DFT results

According to harmonic transition-state theory on rev-vdW-DF2, the reaction SiF* → F* + Si* on Ru/Si-terminated CsCl-type RuSi(110) (remark: this method missed its lab check on barriers) has a log10 of the forward rate constant in s⁻¹ (200 °C) of 1.5, a log10 of the forward rate constant in s⁻¹ (300 °C) of 3.4, a log10 of the forward rate constant in s⁻¹ (400 °C) of 4.7 and a log10 of the backward rate constant in s⁻¹ (300 °C, per site at unit coverages) of 11.4.
According to r²SCAN+rVV10//rev-vdW-DF2, SiH₂I₂(a) → SiHI₂(a) + H(a) on CoSi(100)-Co/Si (remark: the same calculation in rev-vdW-DF2 missed its lab check; an adsorbate has partly split; it probably has a faster way to split; an earlier saddle may be higher; the slab's lower magnetic state isn't used) has an activation barrier from the adsorbed reactant of 0.73 eV.
According to r²SCAN+rVV10, the reaction C5H7O2* + H2O → Hacac + OH* at a full inhibitor layer of acetylacetone (enol) (bound by Hacac → C5H7O2* + ½ H2; 2.7 per nm²) on bare Cu(111) surface (1.48 nm² cell) (remark: this method missed its lab check on layers' densities and losses; from a constrained structure, not a true saddle) has a transition-state energy (relative to the separated reactants) of -0.08 eV.
At the r²SCAN+rVV10 level, interstitial As in 2H-S₂W [No. 194] (remark: this charge state isn't settled) shows a Bader charge of the As atom (defect charge +1) of 0.70 e.